Calculated properties

The Bi(Cd) defect in Na2CdPb (space group F-43m) (1 in 8) was studied in PBE (remark: doubtful: it includes the strain energy of another functional's geometry), where its substitution energy E_sub equals 0.21 eV.
The Pb(Li) defect (site 1 of 2) in ordered LiTa0.5Nb0.5O3 (space group R3) (1 in 8) was studied in PBE, where its substitution energy E_sub equals 4.47 eV.